Crystal & Symmetry & System & Theory & Result \\
\hline
Mg3Al & Pm-3m & - & PET-OMat-S (machine-learned potential) & shear modulus (VRH average) 19.98 GPa; E_VRH 50.41 GPa; C11 56.48 GPa; C12 24.67 GPa; C44 23.26 GPa; Poisson's ratio (Hill) 0.262 \\
TiSn₂S₆ & - & free-standing 2D crystal, both in-plane lattice constants changed by +2.25% & hybrid DFT (HSE06) & E_vac − E_VBM 7.19 eV \\